Relaxed structures from a DFT study of a vacancy of Te next to a vacancy of Te in CdTe (F-43m)

They can include metastable forms and reference structures, such as a clean host or a free molecule. Learned potentials proposed many of the starting structures, and made any amorphous part.

A periodic cell (Cd128Te126), relaxed in HSE06:
254
Lattice="-13.1276 13.1276 13.1276 13.1276 -13.1276 13.1276 13.1276 13.1276 -13.1276" pbc="T T T"
Cd 13.138 9.836 -9.833
Cd 9.865 13.127 -9.847
Te 14.751 8.174 -8.171
Te 11.497 11.489 -8.196
Te 8.214 14.767 -8.207
Cd 9.842 9.826 -6.586
Cd 16.406 9.832 -6.561
Cd 6.595 13.109 -6.553
Cd 13.143 6.503 -6.502
Te 11.48 8.189 -4.924
Te 18.04 8.186 -4.914
Te 8.227 11.476 -4.917
Te 14.768 11.482 -4.92
Te 8.197 18.044 -4.929
Te 14.739 4.829 -4.829
Cd 6.562 3.281 -3.283
Cd 9.86 6.533 -3.275
Cd 16.404 6.53 -3.276
Cd 6.551 9.833 -3.302
Cd 13.124 9.834 -3.288
Cd 9.866 13.132 -3.279
Cd 6.547 16.404 -3.292
Cd 3.272 19.703 -3.27
Te 4.912 4.932 -1.659
Te 8.201 8.192 -1.658
Te 8.188 14.756 -1.654
Te 8.193 1.642 -1.625
Te 11.497 4.883 -1.629
Te 18.026 4.876 -1.623
Te 14.766 8.194 -1.646
Te 4.919 11.476 -1.65
Te 11.49 11.481 -1.639
Te 4.909 18.04 -1.645
Te 1.636 21.343 -1.63
Cd 0.01 0.013 -0.01
Cd 6.566 -0.014 0.023
Cd 9.878 3.235 0.031
Cd 16.321 3.218 -0.044
Cd 3.279 3.285 -0.014
Cd 22.97 3.26 -0.02
Cd 6.57 6.549 -0.005
Cd 19.679 6.544 -0.013
Cd 13.124 6.551 -0.004
Cd 3.278 9.833 -0.005
Cd 9.835 9.836 -0.01
Cd 16.406 9.841 -0.013
Cd 6.552 13.115 0
Cd 13.12 13.123 0.009
Cd 3.27 16.397 0.001
Cd 9.801 16.386 0.005
Cd -0.001 19.685 0.003
Cd 6.526 19.675 0.023
Cd 13.384 -0.591 0.683
Te 8.231 -1.64 1.642
Te 4.909 1.644 1.64
Te 11.53 1.557 1.612
Te 18.089 1.642 1.589
Te -1.63 1.65 1.643
Te 1.64 4.926 1.636
Te 8.207 4.903 1.637
Te 14.767 4.91 1.636
Te 4.931 8.203 1.636
Te 11.482 8.199 1.63
Te 18.047 8.196 1.63
Te 1.646 11.486 1.639
Te 8.207 11.488 1.636
Te -1.639 14.761 1.644
Te 4.931 14.775 1.641
Te 1.642 18.046 1.644
Te -1.633 21.329 1.648
Te 1.638 -1.617 1.665
Te 4.904 21.336 1.657
Cd 13.384 -2.598 2.689
Cd 13.065 3.278 3.219
Cd 6.566 -3.259 3.268
Cd 3.27 0.037 3.319
Cd 9.861 0.038 3.319
Cd 0.012 3.287 3.292
Cd 6.544 3.288 3.285
Cd 19.723 3.293 3.263
Cd -3.262 6.567 3.286
Cd 3.283 6.568 3.275
Cd 9.84 6.556 3.274
Cd 16.405 6.556 3.272
Cd 6.567 9.848 3.283
Cd 13.121 9.842 3.27
Cd -0.007 9.855 3.277
Cd 3.288 13.129 3.279
Cd 9.837 13.134 3.288
Cd -0.004 16.408 3.283
Cd 6.569 16.423 3.289
Cd -3.27 19.69 3.301
Cd 3.273 19.686 3.302
Cd 16.729 0.332 3.614
Te 11.53 -1.669 4.838
Te 8.193 -4.907 4.923
Te 18.089 -1.693 4.924
Te 4.909 -1.642 4.926
Te 8.175 1.65 4.932
Te 14.707 1.668 4.95
Te -1.621 4.936 4.944
Te 4.913 4.937 4.933
Te 11.482 4.917 4.918
Te 18.047 4.903 4.91
Te 1.642 8.215 4.915
Te 8.213 8.208 4.915
Te 14.764 8.199 4.912
Te -1.646 11.488 4.933
Te 4.93 11.496 4.924
Te 11.489 11.489 4.915
Te -4.925 14.779 4.935
Te 1.65 14.775 4.921
Te 8.203 14.78 4.933
Te -1.636 18.037 4.945
Te 4.911 18.037 4.943
Te 1.657 1.701 4.983
Cd 9.878 -3.251 6.517
Cd 16.321 -3.327 6.5
Cd -3.327 9.851 6.54
Cd 6.562 -6.564 6.563
Cd 13.065 -0.063 6.56
Cd 0.012 0.01 6.568
Cd 6.544 0.003 6.57
Cd -3.27 3.282 6.564
Cd 9.835 3.279 6.561
Cd 16.392 3.301 6.583
Cd 0.062 6.548 6.576
Cd 6.573 6.571 6.563
Cd 13.116 6.565 6.556
Cd 19.675 6.554 6.558
Cd 3.333 9.802 6.555
Cd 9.849 9.847 6.561
Cd 16.398 9.847 6.551
Cd -6.559 13.135 6.577
Cd 0.013 13.14 6.554
Cd 6.558 13.136 6.585
Cd -3.265 16.39 6.595
Cd 3.277 16.398 6.606
Cd 3.279 3.375 6.657
Te 14.739 -8.111 8.111
Te 11.497 -4.91 8.165
Te 18.026 -4.905 8.158
Te 8.208 -1.645 8.184
Te 14.768 -1.646 8.192
Te 11.482 1.636 8.198
Te 18.047 1.628 8.185
Te -1.621 1.663 8.217
Te 4.913 1.651 8.219
Te 8.209 4.923 8.204
Te 14.756 4.934 8.216
Te -1.679 8.17 8.181
Te 4.94 8.188 8.209
Te 11.484 8.204 8.207
Te 18.036 8.201 8.194
Te -4.91 11.497 8.231
Te 1.694 11.503 8.188
Te 8.224 11.502 8.202
Te -1.624 14.738 8.244
Te -4.928 18.05 8.197
Te 8.199 18.043 8.204
Te 4.889 14.732 8.252
Te 1.704 5.076 8.358
Cd -0.363 10.21 9.525
Cd 13.143 -9.784 9.785
Cd 9.86 -6.556 9.815
Cd 16.404 -6.558 9.812
Cd 6.57 -3.286 9.831
Cd 13.124 -3.286 9.833
Cd 3.283 -0.007 9.849
Cd 9.84 -0.008 9.838
Cd 16.405 -0.01 9.837
Cd 0.062 3.295 9.83
Cd 13.116 3.274 9.846
Cd 13.127 9.849 9.84
Cd -6.602 9.869 9.829
Cd 6.547 9.89 9.827
Cd 9.858 13.147 9.844
Cd 6.557 16.392 9.845
Cd 6.573 3.282 9.853
Cd -3.354 6.586 9.868
Cd 9.828 6.574 9.856
Cd -3.262 13.119 9.918
Cd 3.271 13.13 9.98
Cd 0.044 16.239 10.014
Cd 3.184 6.847 10.129
Te 14.751 -11.452 11.456
Te 11.48 -8.206 11.471
Te 8.201 -4.94 11.474
Te 14.766 -4.928 11.475
Te 11.482 -1.651 11.481
Te 4.931 -1.646 11.484
Te 1.642 1.634 11.496
Te 8.214 1.633 11.489
Te 14.764 1.63 11.48
Te -1.679 4.9 11.452
Te 4.94 4.927 11.47
Te 11.484 4.925 11.486
Te -4.991 8.204 11.486
Te 8.176 8.203 11.485
Te 4.824 11.356 11.543
Te -8.223 11.503 11.49
Te 11.494 11.494 11.483
Te 8.176 14.734 11.498
Te -1.59 11.525 11.612
Te 1.532 14.5 11.745
Cd 3.367 8.802 12.084
Cd 13.124 -6.57 13.116
Cd 9.835 -3.292 13.117
Cd 6.567 0.001 13.129
Cd 13.121 -0.011 13.124
Cd 3.332 3.274 13.084
Cd 9.849 3.279 13.128
Cd -3.305 9.804 13.085
Cd 9.856 9.815 13.097
Cd -9.857 9.862 13.144
Cd 6.542 13.002 13.088
Cd 6.547 6.545 13.172
Cd -0.363 6.244 13.492
Te 4.823 8.261 14.638
Te 8.227 -8.198 14.757
Te 11.49 -4.921 14.762
Te 1.646 -1.643 14.767
Te 8.207 -1.645 14.769
Te 4.93 1.642 14.778
Te -1.647 1.651 14.769
Te -4.91 4.949 14.779
Te 1.694 4.906 14.785
Te 8.224 4.92 14.784
Te -1.59 8.33 14.807
Te 8.241 11.474 14.756
Cd 6.542 9.807 16.284
Cd 6.552 -3.281 16.396
Cd 3.288 -0.002 16.411
Cd 9.837 0.006 16.415
Cd 0.013 3.273 16.422
Cd 6.558 3.304 16.418
Cd -3.262 6.636 16.401
Cd 3.271 6.698 16.413
Te 1.531 8.463 17.782
Te 8.188 -4.936 18.038
Te -1.624 4.962 18.02
Te 4.889 4.97 18.014
Te 8.176 8.216 18.016
Te 4.931 -1.641 18.057
Te 1.65 1.639 18.056
Cd 0.045 6.732 19.521
Cd -0.004 0.002 19.69
Cd -3.265 3.314 19.672
Cd 3.277 3.324 19.68
Cd 6.557 6.563 19.674
Te 1.642 -1.637 21.328
Te -1.636 1.663 21.319
Te 4.91 1.661 21.319
Cd 3.273 0.021 22.967

A periodic cell (Cd128Te126, charge +4), relaxed in DD-r2SCAN (13.3% exact exchange):
254
Lattice="-13.0835 13.0835 13.0835 13.0835 -13.0835 13.0835 13.0835 13.0835 -13.0835" pbc="T T T"
Cd 13.091 13.073 -13.071
Cd 9.898 13.081 -9.796
Te 8.278 8.169 -8.156
Te 14.722 8.176 -8.168
Te 11.505 11.454 -8.184
Cd 13.104 6.538 -6.538
Cd 9.935 9.854 -6.523
Cd 6.966 13.508 -6.112
Te 8.19 4.893 -4.888
Te 14.726 4.904 -4.906
Te 11.466 8.167 -4.89
Te 8.208 11.392 -4.864
Te 14.72 11.443 -4.907
Te 11.431 14.709 -4.917
Te 8.167 17.973 -4.917
Te 5.113 7.97 -4.773
Cd 9.841 6.533 -3.257
Cd 16.347 6.555 -3.283
Cd 13.106 9.813 -3.26
Cd 3.271 19.648 -3.261
Cd 9.863 13.081 -3.22
Cd 6.539 16.406 -3.22
Cd 3.282 6.448 -3.11
Cd 6.635 9.801 -3.11
Cd 3.259 13.178 -3.11
Te 18.013 4.933 -1.666
Te 1.653 1.618 -1.615
Te 14.739 1.649 -1.645
Te 4.945 4.845 -1.562
Te 11.458 4.893 -1.628
Te 8.238 8.137 -1.562
Te 1.647 8.189 -1.626
Te 14.724 8.173 -1.633
Te 4.894 11.437 -1.625
Te 11.465 11.43 -1.615
Te 8.17 14.713 -1.647
Te 1.595 14.78 -1.562
Te 4.888 18.008 -1.615
Te 1.631 21.267 -1.633
Cd 16.368 3.334 -0.058
Cd 9.816 3.267 0.001
Cd -0.015 6.528 0.02
Cd 13.083 6.55 -0.009
Cd 19.614 6.55 0.012
Cd 6.555 13.098 0.02
Cd 9.806 16.348 -0.004
Cd 0.007 19.625 -0.01
Cd 3.265 3.229 0.056
Cd 6.559 6.524 0.056
Cd 3.27 9.813 0.061
Cd 9.854 9.818 0.056
Cd -0.018 13.101 0.056
Cd 3.276 16.396 0.056
Te 21.311 -1.568 1.579
Te -1.627 1.647 1.627
Te 11.463 1.62 1.642
Te 18.057 1.686 1.579
Te 1.639 4.912 1.634
Te 14.728 4.908 1.623
Te -1.631 8.182 1.634
Te 4.912 8.171 1.648
Te 8.171 11.444 1.634
Te 14.72 11.44 1.635
Te 1.629 11.454 1.648
Te 4.901 14.714 1.634
Te 11.436 14.71 1.627
Te 8.168 17.978 1.627
Te 4.897 21.263 1.635
Te 4.92 1.611 1.659
Te 8.198 4.885 1.659
Te 11.471 8.163 1.659
Te -1.658 14.741 1.659
Te 1.621 18.014 1.659
Cd 15.949 0.476 2.837
Cd 9.724 0.062 3.244
Cd 13.021 3.358 3.244
Cd -3.184 19.563 3.243
Cd 6.504 -3.247 3.251
Cd 3.267 -0.009 3.282
Cd 0.011 3.277 3.27
Cd 6.526 3.279 3.278
Cd 19.622 3.357 3.287
Cd 3.267 6.542 3.281
Cd -3.266 6.554 3.27
Cd 9.804 6.557 3.278
Cd 16.33 6.578 3.251
Cd -0.001 9.809 3.281
Cd 6.541 9.816 3.282
Cd 13.092 9.816 3.282
Cd -3.263 13.069 3.278
Cd 3.274 13.084 3.282
Cd 9.806 13.072 3.27
Cd 0.014 16.346 3.278
Cd 6.529 16.349 3.271
Cd 3.274 19.635 3.282
Cd 0.036 22.872 3.251
Te 4.901 -1.635 4.915
Te 11.346 -1.627 4.928
Te 1.64 1.642 4.899
Te 8.157 1.655 4.931
Te 14.71 1.737 4.928
Te 21.29 1.666 4.86
Te -1.62 4.923 4.891
Te 4.901 4.91 4.907
Te 11.428 4.926 4.931
Te 17.995 4.964 4.899
Te -4.9 8.182 4.899
Te 1.637 8.18 4.904
Te 8.173 8.182 4.907
Te 14.718 8.181 4.915
Te -1.632 11.443 4.907
Te 4.903 11.446 4.904
Te 11.441 11.443 4.899
Te -4.887 14.699 4.931
Te 1.64 14.715 4.907
Te 8.16 14.703 4.891
Te -1.617 17.97 4.931
Te 4.901 17.983 4.899
Cd 12.943 0.14 6.388
Cd 3.27 -3.271 6.543
Cd 6.52 0.003 6.545
Cd -3.227 3.315 6.533
Cd 3.275 3.27 6.533
Cd 6.543 6.54 6.526
Cd 0.009 6.552 6.537
Cd 13.08 6.563 6.545
Cd -3.273 9.817 6.533
Cd 3.27 9.813 6.53
Cd 9.813 9.808 6.533
Cd -6.539 13.062 6.545
Cd -0.002 13.085 6.526
Cd 6.531 13.074 6.537
Cd 9.768 16.31 6.533
Cd 3.266 16.356 6.533
Cd 9.689 -3.312 6.561
Cd 0.037 0.024 6.558
Cd 9.788 3.295 6.557
Cd 16.395 3.394 6.561
Cd -6.518 6.58 6.557
Cd 13.059 13.046 6.557
Cd -3.248 16.331 6.557
Cd 6.503 19.601 6.557
Cd 12.658 -6.967 6.972
Cd 16.354 -3.271 7.94
Te 8.193 -8.167 8.166
Te 14.774 -8.209 8.22
Te 4.904 -4.901 8.176
Te 11.416 -4.85 8.22
Te 8.158 -1.625 8.193
Te 4.898 1.638 8.178
Te 11.434 1.649 8.195
Te 17.934 1.667 8.22
Te 1.624 4.893 8.162
Te 8.163 4.92 8.189
Te 14.708 4.924 8.193
Te -1.649 8.167 8.162
Te 4.908 8.175 8.16
Te 11.445 8.185 8.178
Te 17.984 8.179 8.176
Te -4.904 11.44 8.178
Te 1.633 11.45 8.16
Te 8.189 11.459 8.162
Te -8.167 14.701 8.194
Te -1.623 14.705 8.189
Te 4.916 14.732 8.162
Te 14.511 -1.428 8.31
Cd 6.518 -3.272 9.823
Cd 3.277 -0.013 9.8
Cd 9.783 0.008 9.826
Cd -0.007 3.264 9.791
Cd 6.538 3.262 9.8
Cd 13.074 3.299 9.826
Cd -3.278 6.535 9.791
Cd 3.287 6.514 9.757
Cd 9.821 6.545 9.8
Cd -6.556 9.82 9.8
Cd -0.028 9.829 9.757
Cd 6.569 9.796 9.757
Cd 13.096 9.806 9.8
Cd -9.814 13.06 9.823
Cd -3.28 13.081 9.801
Cd 3.254 13.111 9.757
Cd 9.819 13.09 9.791
Cd -6.534 16.326 9.826
Cd 0.002 16.363 9.801
Cd 6.548 16.362 9.791
Cd 13.086 -9.864 9.863
Cd 9.761 -6.539 9.863
Cd 12.989 -3.259 9.973
Te 11.454 -8.171 11.436
Te 1.61 1.609 11.417
Te -1.652 4.89 11.428
Te 4.885 4.893 11.438
Te -4.933 8.153 11.417
Te 1.623 8.165 11.377
Te 8.19 8.198 11.438
Te -1.649 11.427 11.438
Te 4.918 11.46 11.377
Te 11.474 11.472 11.417
Te 8.193 14.736 11.428
Te 8.159 -4.888 11.468
Te 4.899 -1.632 11.451
Te 11.386 -1.596 11.521
Te 8.167 1.649 11.455
Te 11.434 4.916 11.455
Te -8.174 11.442 11.451
Te -4.893 14.709 11.455
Cd 3.27 9.813 12.899
Cd 3.256 3.208 13.026
Cd 0.002 6.544 12.985
Cd 6.579 6.504 12.993
Cd -3.335 9.799 13.026
Cd 9.875 9.827 13.026
Cd -0.039 13.122 12.993
Cd 6.539 13.082 12.985
Cd 9.818 -9.806 13.08
Cd 3.27 -3.271 13.079
Cd 9.77 -3.276 13.139
Cd 0.01 -0.008 13.096
Cd 6.541 -0.008 13.074
Cd 9.808 3.275 13.084
Cd -6.55 6.553 13.096
Cd -9.813 9.813 13.079
Cd -6.55 13.084 13.074
Te 4.882 8.201 14.647
Te 1.658 11.425 14.647
Te 8.189 -8.168 14.71
Te 4.903 -4.898 14.718
Te 8.153 -1.622 14.742
Te 4.897 1.634 14.706
Te 1.568 4.856 14.663
Te 8.161 4.921 14.725
Te -1.687 8.11 14.663
Te 11.449 8.186 14.706
Te -11.44 11.446 14.719
Te -4.908 11.439 14.706
Cd 3.675 6.066 15.92
Cd 7.017 9.408 15.92
Cd -0.477 10.218 15.92
Cd 3.294 -0.037 16.335
Cd 6.603 3.183 16.327
Cd 6.532 -3.274 16.365
Cd 0.002 3.185 16.371
Cd -3.358 6.545 16.371
Te -1.666 4.876 17.944
Te 4.907 -1.64 17.999
Te 1.629 1.578 17.983
Te 4.914 4.805 18.012
Te -4.964 8.171 17.983
Cd 6.681 6.402 19.471
Cd 3.27 -3.271 19.627
Cd 3.23 3.148 19.644
Te -1.626 1.652 21.25
Te 1.64 -1.637 21.26

A periodic cell (Cd128Te126, charge +2), relaxed in DD-r2SCAN (13.3% exact exchange):
254
Lattice="-13.0835 13.0835 13.0835 13.0835 -13.0835 13.0835 13.0835 13.0835 -13.0835" pbc="T T T"
Te 11.593 14.568 -11.532
Cd 9.877 13.195 -9.811
Cd 12.756 9.548 -9.395
Te 8.191 8.196 -8.182
Te 8.18 14.731 -8.167
Te 14.769 8.155 -8.143
Te 11.413 11.535 -8.085
Cd 6.546 6.548 -6.538
Cd 13.094 6.518 -6.495
Cd 9.774 9.825 -6.482
Cd 6.541 13.095 -6.531
Te 8.185 4.918 -4.91
Te 14.739 4.895 -4.889
Te 21.264 4.9 -4.902
Te 4.906 8.174 -4.905
Te 11.453 8.184 -4.905
Te 8.154 11.464 -4.875
Te 4.903 14.73 -4.898
Cd 6.55 3.292 -3.266
Cd 13.08 3.27 -3.259
Cd 19.598 3.312 -3.251
Cd 3.269 6.54 -3.269
Cd 9.813 6.547 -3.264
Cd 16.354 6.569 -3.271
Cd 6.526 9.803 -3.252
Cd 13.082 9.817 -3.255
Cd 3.276 13.073 -3.276
Cd 9.817 13.093 -3.257
Cd 6.552 16.353 -3.271
Cd 3.305 19.582 -3.285
Te 14.716 1.639 -1.625
Te 8.191 1.651 -1.643
Te 21.249 1.679 -1.569
Te 4.895 4.9 -1.638
Te 11.454 4.916 -1.636
Te 17.977 4.929 -1.622
Te 1.633 8.172 -1.634
Te 8.173 8.173 -1.631
Te 14.722 8.186 -1.629
Te 4.899 11.448 -1.627
Te 11.445 11.45 -1.63
Te 1.636 14.707 -1.637
Te 8.175 14.725 -1.625
Te 4.917 17.991 -1.617
Te 1.624 21.254 -1.598
Cd 13.081 -0.005 0.006
Cd 3.273 3.225 -0.038
Cd 9.82 3.283 0
Cd 16.344 3.282 0.006
Cd 0.032 6.536 0.033
Cd 6.53 6.534 -0.002
Cd 13.089 6.543 -0.001
Cd 3.265 9.806 0
Cd 9.809 9.81 -0.003
Cd 6.541 13.079 -0.004
Cd 3.291 16.317 -0.013
Cd 0.001 19.512 0.002
Cd 6.594 0.083 0.08
Cd 1.081 0.008 1.083
Te 8.198 -1.632 1.642
Te 11.448 1.637 1.632
Te 17.984 1.653 1.649
Te 1.635 4.855 1.636
Te 8.175 4.91 1.63
Te 14.718 4.915 1.645
Te -1.635 8.172 1.634
Te 4.893 8.164 1.633
Te 11.451 8.179 1.631
Te 1.622 11.445 1.623
Te 8.171 11.443 1.633
Te -1.637 14.707 1.637
Te 4.915 14.713 1.646
Te 1.639 17.947 1.639
Te -1.599 21.254 1.625
Te 14.711 -1.633 1.656
Te 21.207 -1.548 1.713
Te 4.894 1.642 1.668
Cd 3.022 -0.129 3.023
Cd 13.111 9.8 3.238
Cd 9.793 13.104 3.24
Cd 13.083 -3.277 3.295
Cd 19.569 -3.255 3.333
Cd 6.557 -3.204 3.311
Cd 9.827 0.008 3.283
Cd 16.341 0.014 3.277
Cd -0.039 3.225 3.274
Cd 6.539 3.281 3.27
Cd 13.085 3.264 3.261
Cd 19.637 3.287 3.278
Cd -3.27 6.54 3.27
Cd 3.255 6.513 3.256
Cd 9.809 6.545 3.252
Cd 16.364 6.545 3.27
Cd -0.001 9.806 3.266
Cd 6.529 9.802 3.251
Cd -3.277 13.073 3.277
Cd 3.252 13.077 3.253
Cd -0.014 16.317 3.291
Cd 6.546 16.347 3.281
Cd -3.286 19.582 3.306
Cd 3.26 19.57 3.261
Te 4.776 -1.58 4.776
Te 8.165 -4.892 4.908
Te 14.717 -4.92 4.925
Te 11.448 -1.637 4.917
Te 17.958 -1.615 4.94
Te 1.667 1.642 4.895
Te 8.166 1.632 4.899
Te 14.713 1.646 4.917
Te -1.639 4.9 4.896
Te 4.909 4.915 4.91
Te 11.426 4.89 4.889
Te 17.994 4.915 4.912
Te -4.906 8.174 4.907
Te 1.632 8.164 4.894
Te 8.173 8.177 4.898
Te 14.726 8.185 4.916
Te -1.628 11.448 4.9
Te 4.885 11.433 4.885
Te 11.455 11.454 4.857
Te -4.899 14.73 4.904
Te 1.645 14.713 4.915
Te 8.187 14.717 4.925
Te -1.617 17.991 4.918
Te 4.913 17.991 4.914
Cd 6.549 -6.533 6.55
Cd 6.462 0 6.463
Cd 13.085 -0.005 6.544
Cd 3.269 3.282 6.54
Cd 9.8 3.255 6.539
Cd 16.362 3.274 6.539
Cd -6.539 6.548 6.547
Cd -0.003 6.534 6.531
Cd 6.534 6.547 6.535
Cd 13.078 6.502 6.485
Cd -3.252 9.803 6.527
Cd 3.251 9.802 6.53
Cd 9.824 9.837 6.458
Cd -6.532 13.095 6.542
Cd -0.005 13.079 6.542
Cd 6.496 13.076 6.497
Cd 13.065 13.088 6.467
Cd 3.28 16.347 6.547
Cd 13.091 -6.557 6.576
Cd 9.808 -3.264 6.553
Cd 16.335 -3.279 6.565
Cd 3.31 -3.204 6.558
Cd 0.079 0.083 6.595
Cd -3.267 3.292 6.55
Cd -3.272 16.353 6.553
Te 8.123 -1.62 8.124
Te 11.405 8.152 8.142
Te 8.146 11.404 8.146
Te 14.709 -8.214 8.218
Te 4.907 -4.892 8.166
Te 11.443 -4.907 8.18
Te 1.641 -1.632 8.199
Te 14.708 -1.637 8.189
Te 4.898 1.632 8.167
Te 11.438 1.629 8.173
Te -1.644 1.651 8.192
Te -4.911 4.918 8.186
Te 1.629 4.91 8.176
Te 8.173 4.91 8.174
Te 14.709 4.917 8.177
Te -8.182 8.195 8.191
Te -1.632 8.173 8.174
Te 4.897 8.177 8.174
Te 1.632 11.443 8.172
Te -4.876 11.464 8.154
Te -8.168 14.731 8.181
Te -1.626 14.725 8.176
Te 4.925 14.717 8.188
Cd 13.507 9.456 9.34
Cd 9.405 13.506 9.406
Cd 9.815 -6.54 9.816
Cd 6.552 -3.264 9.809
Cd 13.077 -3.277 9.823
Cd 3.283 0.008 9.828
Cd 9.777 -0.016 9.778
Cd 13.099 3.233 9.791
Cd -0.001 3.283 9.82
Cd 6.538 3.255 9.801
Cd -3.265 6.547 9.814
Cd 3.251 6.545 9.81
Cd 9.825 6.476 9.826
Cd -6.483 9.824 9.774
Cd -0.004 9.81 9.809
Cd 6.457 9.837 9.825
Cd -3.257 13.093 9.817
Cd 3.239 13.104 9.794
Cd 13.144 -9.836 9.948
Cd -9.811 13.195 9.878
Te 8.179 -4.907 11.444
Te 4.916 -1.637 11.449
Te 11.425 -1.631 11.426
Te 1.631 1.637 11.449
Te 8.172 1.629 11.438
Te 4.888 4.89 11.427
Te 11.448 4.865 11.449
Te 8.141 8.152 11.406
Te -1.63 11.45 11.445
Te -8.086 11.535 11.414
Te 11.463 -8.165 11.463
Te -1.637 4.916 11.454
Te -4.906 8.184 11.454
Te 1.63 8.179 11.452
Te 4.856 11.454 11.456
Te -11.533 14.568 11.594
Cd -9.396 9.548 12.757
Cd 9.947 -9.836 13.145
Cd 6.576 -6.557 13.092
Cd 3.294 -3.277 13.084
Cd 9.822 -3.277 13.078
Cd 0.006 -0.005 13.082
Cd 6.544 -0.005 13.086
Cd 13.067 -0.016 13.067
Cd 9.791 3.233 13.1
Cd -3.26 3.27 13.081
Cd 3.261 3.264 13.086
Cd -6.495 6.518 13.095
Cd -0.002 6.543 13.089
Cd 6.485 6.502 13.079
Cd -3.256 9.817 13.082
Cd 3.237 9.8 13.112
Cd 6.466 13.088 13.065
Cd 9.339 9.456 13.507
Te 8.217 -8.214 14.71
Te 4.925 -4.92 14.717
Te 1.655 -1.633 14.712
Te 8.188 -1.636 14.709
Te -1.625 1.639 14.717
Te 4.916 1.646 14.714
Te -4.89 4.895 14.739
Te 1.644 4.916 14.718
Te 8.176 4.917 14.71
Te -1.629 8.186 14.722
Te 4.915 8.185 14.726
Te -8.144 8.155 14.77
Cd 6.564 -3.279 16.336
Cd 3.276 0.014 16.342
Cd 0.005 3.282 16.345
Cd 6.538 3.274 16.362
Cd 3.269 6.545 16.364
Cd -3.272 6.569 16.355
Te 4.94 -1.615 17.959
Te 1.648 1.653 17.985
Te -1.623 4.93 17.978
Te 4.911 4.915 17.995
Cd 3.332 -3.255 19.569
Cd -3.251 3.312 19.599
Cd 3.277 3.287 19.638
Te 1.713 -1.547 21.208
Te -1.569 1.679 21.249
